Computed values

Task: estimate the DFT-HSE06 result for KAgC2 in P4/mmm.
Answer: calculated band gap Eg 3.32 eV

Q: What does DFT-HSE06 give for KMnIrO6 in P312?
A: The calculated band gap Eg is 0.00 eV.